Computed values

r²SCAN gives InP:Te (F-43m, N_Te = 7.3×10²⁰ cm⁻³, 3.7% of P sites) (periodically arranged neutral impurities, cell dimensions from r2SCAN+rVV10 for the undoped crystal, no spin-orbit interaction) (remark: not checked against measurements) a root-mean-square matrix element for electron scattering by dopants, multiplied by the cell volume, at wavevector transfer 0.62 Å⁻¹ and 0.83 eV from the band edge of 32 eV Å³. TASK on r²SCAN geometries predicts that fluorine-doped R3m InGaZnO4 with a dopant concentration of 1.4×10²¹ cm⁻³ (2.78% of the oxygen sites) (crystal with Ga and Zn in separate layers, periodic array of neutral dopants, site beside 1 Ga and 3 Zn, at the undoped r2SCAN lattice, site symmetry m, no spin-orbit coupling) (remark: not checked against measurements; another form is close in energy, and other methods may prefer it) has a root-mean-square matrix element for electron scattering by dopants, multiplied by the cell volume, at wavevector transfer 0.73 Å⁻¹ and 1.51 eV from the band edge of 12 eV Å³. HSE06 on r²SCAN geometries predicts that heavily bromine-doped β-Ga2O3 (C2/m) with dopants occupying 5.56% of the oxygen sites (3.2×10²¹ atoms/cm³) (periodic array of neutral dopants, site beside 3 Ga (1 of them tetrahedral), at the undoped r2SCAN lattice, no spin-orbit coupling) (remark: not checked against measurements; forms that distort the whole host were lower) has a root-mean-square matrix element for electron scattering by dopants, multiplied by the cell volume, at wavevector transfer 0.87 Å⁻¹ and 1.74 eV from the band edge of 60 eV Å³. LAK on r²SCAN geometries predicts that 3C-SiC:Sb (F-43m, 0.926% of C sites, [Sb] = 4.5×10²⁰ cm⁻³) (periodic charge-neutral doping, pristine r2SCAN lattice constants, SOC not included) (remark: not checked against measurements) has a root-mean-square matrix element for electron scattering by dopants, multiplied by the cell volume, at wavevector transfer 1.44 Å⁻¹ and 0.00 eV from the band edge of 180 eV Å³. r²SCAN predicts that Si (Fd-3m) with Sb on 3.12% of the Si sites (1.5×10²¹ cm⁻³) (periodic array of neutral dopants, at the undoped r2SCAN lattice, no spin-orbit coupling) (remark: not checked against measurements) has a root-mean-square matrix element for electron scattering by dopants, multiplied by the cell volume, at wavevector transfer 1.15 Å⁻¹ and 0.13 eV from the band edge of 34 eV Å³. TASK on r²SCAN geometries gives SnO2 (P42/mnm) with Si on 2.08% of the Sn sites (5.7×10²⁰ cm⁻³) (periodic array of neutral dopants, at the undoped r2SCAN lattice, no spin-orbit coupling) (remark: not checked against measurements) a root-mean-square matrix element for electron scattering by dopants, multiplied by the cell volume, at wavevector transfer 0.57 Å⁻¹ and 1.07 eV from the band edge of 51 eV Å³. r²SCAN gives InAs (F-43m) with Y on 6.25% of the In sites (1.1×10²¹ cm⁻³) (periodic array of neutral dopants, at the undoped r2SCAN+rVV10 lattice, no spin-orbit coupling) (remark: not checked against measurements) a root-mean-square matrix element for electron scattering by dopants, multiplied by the cell volume, at wavevector transfer 1.03 Å⁻¹ and 1.19 eV from the band edge of 99 eV Å³. r²SCAN predicts that SiGe:Bi (F-43m, N_Bi = 2.2×10²⁰ cm⁻³, 0.926% of Ge sites) (periodically doped ordered alloy, neutral impurities, r2SCAN cell parameters from before doping, excluding SOC) (remark: not checked against measurements) has a root-mean-square matrix element for electron scattering by dopants, multiplied by the cell volume, at wavevector transfer 0.38 Å⁻¹ and 0.00 eV from the band edge of 85 eV Å³.